First-principles data

Crystal, Space group, System, Theory, Remark, Result
AlB2, P6/mmm, +0.75% biaxial strain in the (10-10) plane, DFT (PBE), -, density of states within about 0.2 eV of the Fermi level 0.126 states/eV per atom
CoV2S2Se2, Cm, "+1% biaxial strain in the (001) plane, other dimensions held", DFT-LDA, -, "density of states within about 0.2 eV of the Fermi level 0.695 states/eV per atom; energy relative to the unstrained cell 2.620 meV/atom; mean in-plane stress, positive in tension 2.897 GPa"
rhombohedral MnRuPt₄Al₂ intermetallic, "R3̄m, rhombohedral", -, DFT (r2SCAN), -, density of states within about 0.2 eV of the Fermi level 0.692 states/eV per atom; spin polarisation near the Fermi level -14.39 %; largest spin moment on one atom 3.897 μB
monoclinic platinum palladium silicide PtPdSi, "Pm, monoclinic", -, DFT-LDA, -, density of states within about 0.2 eV of the Fermi level 0.197 states/eV per atom
LuNi4Sn, F-43m, -, DFT (PBE), -, density of states within about 0.2 eV of the Fermi level 0.840 states/eV per atom
NbSbI, P3m1, -, PBEsol+SOC, -, density of states within about 0.2 eV of the Fermi level 0.936 states/eV per atom; mean Fermi velocity 3.165 10⁵ m/s
orthorhombic AuH₄Sb, "Cmmm, orthorhombic", at 4.5 gigapascals, PBE+D3(BJ), "doubtful: the k-mesh, or the interpolation on it, may be too coarse", density of states within about 0.2 eV of the Fermi level 0.187 states/eV per atom
tetragonal sodium aluminum silicide NaAlSi, "P4/nmm, tetragonal", with the lattice vectors of NaAlGe, DFT (PBEsol), doubtful, density of states within about 0.2 eV of the Fermi level 0.136 states/eV per atom
orthorhombic TiTaCu₆ intermetallic, "Pmm2, orthorhombic", -, AM05, -, density of states within about 0.2 eV of the Fermi level 0.479 states/eV per atom
orthorhombic WMo₄ intermetallic, "Fmmm, orthorhombic", [001]–[010] shear strain: +3.6%, rev-vdW-DF2, -, density of states within about 0.2 eV of the Fermi level 0.606 states/eV per atom
Au, I4/mmm, -, DFT (r2SCAN), -, density of states within about 0.2 eV of the Fermi level 0.268 states/eV per atom; mean Fermi velocity 14.61 10⁵ m/s; elastic constant C11 138.7 GPa; elastic constant C12 143.7 GPa; elastic constant C13 143.8 GPa; elastic constant C33 215.4 GPa
HfV2N3, P-3m1, -, vdW-DF-cx, -, density of states within about 0.2 eV of the Fermi level 0.692 states/eV per atom
trigonal C₂SiTa, "P3m1, trigonal", "+4.5% biaxial strain in (0001), no Poisson relaxation", DFT (PBE), -, "density of states within about 0.2 eV of the Fermi level 0.493 states/eV per atom; mean Fermi velocity 3.337 10⁵ m/s; energy relative to the unstrained cell 64.73 meV/atom; mean in-plane stress, positive in tension 17.33 GPa"
trigonal AsB₂N, "P3m1, trigonal", with the lattice vectors of B₂NP, DFT-LDA, -, density of states within about 0.2 eV of the Fermi level 0.074 states/eV per atom; shear modulus (Hill average) 177.5 GPa; Young's modulus (Hill average) 439.9 GPa; elastic constant C11 488.7 GPa; elastic constant C12 151.7 GPa; elastic constant C13 127.2 GPa
tetragonal molybdenum rhenium sulfide MoReS₆, "P4/m, tetragonal", at 2 gigapascals, DFT (PBE), -, density of states within about 0.2 eV of the Fermi level 0.353 states/eV per atom
hcp Mg, P63/mmc, -, rSCAN, -, density of states within about 0.2 eV of the Fermi level 0.337 states/eV per atom; mean Fermi velocity 10.52 10⁵ m/s